When BaC2Fe2 in I4/mmm (biaxially strained by +3% in the (001) plane) is calculated with DFT-LDA, the electronic density of states near the Fermi level (within about 0.2 eV) is 0.485 states/eV per atom and the mean biaxial stress (tension positive) is 10.79 GPa. When Al3Ni2Ti in P4/mmm is calculated with WC, the electronic density of states near the Fermi level (within about 0.2 eV) is 0.561 states/eV per atom. We ran DFT (PBEsol) on Ni2Ti in Fd-3m and found that its electronic density of states near the Fermi level (within about 0.2 eV) is 1.325 states/eV per atom, its Voigt–Reuss–Hill shear modulus is 99.37 GPa, its VRH Young's modulus is 256.6 GPa, its second-order elastic constant C11 is 312.9 GPa, its second-order elastic constant C12 is 151.0 GPa and its second-order elastic constant C44 is 114.0 GPa. We ran DFT (r2SCAN) on Au2Pt in C2/m and found that its electronic density of states near the Fermi level (within about 0.2 eV) is 0.468 states/eV per atom. When BaYB2O6 in R-3 (on the lattice of BaScB2O6) is calculated with DFT (r2SCAN), the electronic density of states near the Fermi level (within about 0.2 eV) is 0.798 states/eV per atom. We ran DFT (PBEsol) on AlGaNi2 in P4/mmm and found that its electronic density of states near the Fermi level (within about 0.2 eV) is 0.429 states/eV per atom, its avg. Fermi velocity v_F is 6.927 10⁵ m/s, its unscreened plasma energy averaged over polarisation directions is 7.183 eV, its Drude plasma frequency for light polarized in the basal plane is 7.332 eV, its ω_p ∥ c is 6.875 eV and its orientationally averaged ρλ figure of merit is 7.255 10⁻¹⁶ Ω m². We ran r2SCAN+rVV10 on Si2Te in Cmcm (pressure: 2 GPa) and found that its electronic density of states near the Fermi level (within about 0.2 eV) is 0.119 states/eV per atom. We ran hybrid DFT (HSE06) on Ru3Ta4W in P4/mmm and found that its electronic density of states near the Fermi level (within about 0.2 eV) is 0.628 states/eV per atom. When Cd5Ag in P-6m2 is calculated with mBEEF (remark: doubtful), the electronic density of states near the Fermi level (within about 0.2 eV) is 0.190 states/eV per atom. We ran DFT (PBEsol) on BiAlPAs in R3m and found that its electronic density of states near the Fermi level (within about 0.2 eV) is 0.294 states/eV per atom. We ran PBEsol+D3(BJ) on BiSbTe in C2/m (at 1 GPa) and found that its electronic density of states near the Fermi level (within about 0.2 eV) is 0.189 states/eV per atom. When TiPtAg in I4mm (on the lattice of TiNiAg) is calculated with r2SCAN+SOC, the electronic density of states near the Fermi level (within about 0.2 eV) is 0.430 states/eV per atom. When AsEr2O2 in I4/mmm is calculated with mBEEF, the electronic density of states near the Fermi level (within about 0.2 eV) is 2.007 states/eV per atom, the degree of spin polarisation around E_F is -93.21 % and the maximum spin magnetic moment on a single atom is 2.621 μB. When κ-AlCCo3 is calculated with HSEsol, the electronic density of states near the Fermi level (within about 0.2 eV) is 0.201 states/eV per atom. When BaCu2Mg in R3m is calculated with DFT (r2SCAN), the electronic density of states near the Fermi level (within about 0.2 eV) is 0.535 states/eV per atom, the avg. Fermi velocity v_F is 4.898 10⁵ m/s, the unscreened plasma energy averaged over polarisation directions is 4.358 eV, the Drude plasma frequency for light polarized in the basal plane is 4.912 eV, the ω_p ∥ c is 2.953 eV and the orientationally averaged ρλ figure of merit is 16.53 10⁻¹⁶ Ω m². When Lu3N4Nb in Cmmm is calculated with r2SCAN+SOC, the electronic density of states near the Fermi level (within about 0.2 eV) is 0.242 states/eV per atom. We ran optB88-vdW on LaPt4Ag in F-43m and found that its electronic density of states near the Fermi level (within about 0.2 eV) is 0.767 states/eV per atom. When Hf2SbW in P4/mmm is calculated with DFT (r2SCAN), the electronic density of states near the Fermi level (within about 0.2 eV) is 0.670 states/eV per atom, the avg. Fermi velocity v_F is 4.220 10⁵ m/s, the unscreened plasma energy averaged over polarisation directions is 4.591 eV, the Drude plasma frequency for light polarized in the basal plane is 3.896 eV, the ω_p ∥ c is 5.734 eV and the orientationally averaged ρλ figure of merit is 12.05 10⁻¹⁶ Ω m². We ran r2SCAN-L on Al2PdRu in Fm-3m and found that its electronic density of states near the Fermi level (within about 0.2 eV) is 0.357 states/eV per atom. When HfTaMg2 in P4/mmm is calculated with SCAN, the electronic density of states near the Fermi level (within about 0.2 eV) is 0.986 states/eV per atom and the avg. Fermi velocity v_F is 3.417 10⁵ m/s. We ran DFT-LDA on CaHfNbIr2 in I-4m2 and found that its electronic density of states near the Fermi level (within about 0.2 eV) is 0.574 states/eV per atom. We ran DFT-LDA on Ge2Ru3Ta in P4/mmm (under uniaxial strain of +1.6% in the [001] direction) and found that its electronic density of states near the Fermi level (within about 0.2 eV) is 0.602 states/eV per atom. When FeNbTi in Imma is calculated with r2SCAN+SOC (remark: doubtful), the electronic density of states near the Fermi level (within about 0.2 eV) is 0.767 states/eV per atom, the maximum spin magnetic moment on a single atom is 2.033 μB and the maximum absolute local orbital moment is 0.035 μB. We ran r2SCAN+rVV10 on LaNi2Ga2 in I4/mmm and found that its electronic density of states near the Fermi level (within about 0.2 eV) is 0.850 states/eV per atom.